{"formula": "ordered Ti2Ga0.5Al0.5O", "sg": "P-6m2, #187", "xc": "r²SCAN", "electric field gradient V_zz at Ga [×10²¹ V/m²]": -13.3, "quadrupole asymmetry parameter for gallium": 0.00, "magnitude of C_Q(Ga) [MHz]": 55.2, "highest nuclear quadrupole resonance frequency of gallium [MHz]": 27.6, "electric field gradient V_zz at Al [×10²¹ V/m²]": -3.69, "quadrupole asymmetry parameter for aluminum": 0.00}